First-principles data

According to r²SCAN+SOC, a Bi-on-Sn substitution (BiSn) (next to 2 Ge and 2 Sn) in Si2GeSn in No. 25 (1 in 8) has an electronic density of states near the Fermi level (within about 0.4 eV) of 0.173 states/eV per atom. According to HSE06, an IrNb(001) slab in No. 51 (9.6 Å film) has an electronic density of states near the Fermi level (within about 0.4 eV) of 0.730 states/eV per atom. At the AM05 level, an Au-on-Rh substitution (Au_Rh) (site 2 of 2) in AlRh6V in No. 123 (1 in 24) shows an electronic density of states near the Fermi level (within about 0.4 eV) of 0.836 states/eV per atom. According to PBEsol, a W-on-Pd substitution (W_Pd) in A15 PdV3 (1 in 8) has an electronic density of states near the Fermi level (within about 0.4 eV) of 1.213 states/eV per atom. At the PBEsol level, Sn7Ru5 in No. 107 shows an electronic density of states near the Fermi level (within about 0.4 eV) of 0.704 states/eV per atom. According to r²SCAN+SOC, a neutral C interstitial in Ir7Zn in Fm-3m (32-atom cell) (remark: doubtful) has an electronic density of states near the Fermi level (within about 0.4 eV) of 0.743 states/eV per atom. According to r²SCAN-L, a Si-on-vanadium substitution (Si_V) in A15 V3Ge (1 in 24) has an electronic density of states near the Fermi level (within about 0.4 eV) of 1.029 states/eV per atom. At the r2SCAN level, a neutral Ag vacancy (VAg) in IrAg2F6 in No. 162 (27-atom cell) shows an electronic density of states near the Fermi level (within about 0.4 eV) of 0.365 states/eV per atom, a total magnetization of the cell of 4 Bohr magnetons and a largest single-site spin moment (m_max) of 0.708 Bohr magnetons. At the PBEsol level, a neutral La vacancy (VLa) in CuIr3La2P4 in No. 115 (30-atom cell) shows an electronic density of states near the Fermi level (within about 0.4 eV) of 0.485 states/eV per atom. According to r2SCAN, a neutral Ba vacancy (VBa) in PdPt3Ba2Ge4 in No. 115 (30-atom cell) has an electronic density of states near the Fermi level (within about 0.4 eV) of 0.507 states/eV per atom. At the vdW-DF2 level, a neutral Ge vacancy (VGe) (site 4 of 5) in Sn2Ge5C in No. 6 (32-atom cell) shows an electronic density of states near the Fermi level (within about 0.4 eV) of 0.247 states/eV per atom. According to SOGGA, a Sb-on-Ge substitution (Sb_Ge) in V2Ta2GeSi in No. 99 (1 in 4) has an electronic density of states near the Fermi level (within about 0.4 eV) of 0.631 states/eV per atom. According to OFR2, RhLaMgGe2 in No. 119 has an electronic density of states near the Fermi level (within about 0.4 eV) of 0.526 states/eV per atom. At the r2SCAN level, Ga3InAu4Sr2 in No. 115 shows an electronic density of states near the Fermi level (within about 0.4 eV) of 0.419 states/eV per atom. At the r²SCAN+SOC level, a neutral C-on-S antisite (site 2 of 2) in Y8CSe3S4 in R-3m (32-atom cell) shows an electronic density of states near the Fermi level (within about 0.4 eV) of 0.308 states/eV per atom. At the r²SCAN+SOC level, Zn substituting for Cu in NbPtCu4 in F-43m (1 in 16) shows an electronic density of states near the Fermi level (within about 0.4 eV) of 0.448 states/eV per atom. According to HSE06, a neutral N vacancy (VN) (site 1 of 5) in W2Ta3N5 in No. 38 (50-atom cell) has an electronic density of states near the Fermi level (within about 0.4 eV) of 0.227 states/eV per atom. At the HSE12s level, a Zn-on-Si substitution (ZnSi) in RhLaMgSi2 in No. 119 (1 in 10) shows an electronic density of states near the Fermi level (within about 0.4 eV) of 0.433 states/eV per atom. At the r2SCAN level, neutral Rh on the Cu site (RhCu) (site 3 of 3) in Cu5Rh3 in No. 166 (32-atom cell) shows an electronic density of states near the Fermi level (within about 0.4 eV) of 0.971 states/eV per atom. At the HSE06 level, six-layer hexagonal barium ruthenate shows an electronic density of states near the Fermi level (within about 0.4 eV) of 0.353 states/eV per atom. According to HSE06, neutral Sb on the Hf site (SbHf) (3-fold site) in Hf3C2Sb in No. 194 (48-atom cell) has an electronic density of states near the Fermi level (within about 0.4 eV) of 0.267 states/eV per atom. According to PBEsol, Fe2ZrHf5 in No. 8 has an electronic density of states near the Fermi level (within about 0.4 eV) of 1.176 states/eV per atom and a formation energy referenced to the Cmcm phases of Zr3Fe and Hf3Fe of 1.340 meV atom⁻¹. At the BEEF-vdW level, SrPd2Zn in C2/m shows an electronic density of states near the Fermi level (within about 0.4 eV) of 0.338 states/eV per atom. According to PBEsol, AlTi2C in No. 166 has an electronic density of states near the Fermi level (within about 0.4 eV) of 0.441 states/eV per atom. At the r²SCAN+SOC level, AuNi3Sr2Sb4 in No. 21 shows an electronic density of states near the Fermi level (within about 0.4 eV) of 0.487 states/eV per atom. At the PBEsol level, PtNi4Sc in No. 65 shows an electronic density of states near the Fermi level (within about 0.4 eV) of 1.102 states/eV per atom. According to PBEsol, Bi3Sr7O2 in No. 139 has an electronic density of states near the Fermi level (within about 0.4 eV) of 0.442 states/eV per atom. At the r²SCAN+rVV10 level, a Ce-on-Ti substitution (CeTi) (6-fold site) in ε-titanium monoxide (5.56% Ce) (remark: doubtful: the average over energy may be far from the value at the Fermi level itself, and can even change the other way) shows an electronic density of states near the Fermi level (within about 0.4 eV) of 0.314 states/eV per atom. At the r2SCAN level, neutral Ir on the Cu site (IrCu) in AlCuIrMg in No. 216 (32-atom cell) shows an electronic density of states near the Fermi level (within about 0.4 eV) of 0.362 states/eV per atom. At the HSE06 level, CoSc2Mg in No. 123 (remark: doubtful: the average over energy may be far from the value at the Fermi level itself, and can even change the other way) shows an electronic density of states near the Fermi level (within about 0.4 eV) of 0.300 states/eV per atom and a spin polarisation in the vicinity of the Fermi level of 62.67 %. At the PBEsol level, AlAu2Ag4Cu2 in No. 8 shows an electronic density of states near the Fermi level (within about 0.4 eV) of 0.297 states/eV per atom and a formation energy referenced to the Cm phases of Ag4Au4Al and Cu4Ag4Al of -9.247 meV atom⁻¹. According to LDA, a Br-on-B substitution (BrB) in AlB2-type niobium diboride (25% Br) has an electronic density of states near the Fermi level (within about 0.4 eV) of 0.438 states/eV per atom.